DFT results

| formula | space group | functional | shear elastic modulus [GPa] | Young's modulus of elasticity [GPa] |
|---|---|---|---|---|
| CaSnF6 | R-3 | r2SCAN+U | 13.2 | 24.1 |
| Hf2Ti2N3 | C2/m | r2SCAN+rVV10 | 141 | 353 |
| K2Nb5O9 | P4/mmm | r²SCAN | 109 | 276 |
| Be7ZnSn8Sb16 | I-4 | r²SCAN | 33 | 82 |
| TlCu4Se3 | P4/mmm | PBEsol | 20 | 53 |
| calcium magnesium tungstate | P2_1/c | r²SCAN | 87 | 219 |
| scandium fluoride | P6/mmm | r²SCAN | 37 | 94 |
| Rb3GaSe3 | C2/m | r2SCAN+rVV10 | 7 | 19 |
| Gd3InSi | I4/mcm | r²SCAN | 36 | 90 |
| Cu2CdGeTeS3 | Cm | r²SCAN | 27 | 71 |
| orthorhombic palladium monogermanide | - | LDA | 56 | 151 |
| Hf4NbC4 | I4/m | r²SCAN | 142 | 348 |